crystal	system	method	remark	result
O vacancy near the Al₂O₃-on-Ge(001) interface after F addition to the defect	0.4 Å deep in a-Al₂O₃ from interface 1 (top (001) surface of Ge)	HSE	one site in one model; a metastable level; includes a wider rearrangement of the stack; its depth differs with its charge; this method missed its lab check	defect level (0/-1) above E_V of germanium 0.36 eV
unbroken Ge-Si bond near the SiO₂-on-Ge(001) interface	site in the amorphous SiO₂ film, 0.2 Å off interface 2, bonds to 2 germanium, 1 oxygen and 1 silicon	HSE	one site in one model; one charge is only metastable; includes a wider rearrangement of the stack; the defect moves or rebonds away from this site; not converged with the cell's size; this method missed its lab check	defect level (+2/+1) above E_V of germanium -0.10 eV; E_CBM(Ge) − ε(+2/+1) 0.76 eV; (+2/+1) charge transition level above the a-SiO₂ VBM 3.66 eV; separation between the amorphous SiO₂ conduction-band edge and the +2/+1 trap level, E_C − E_t 3.81 eV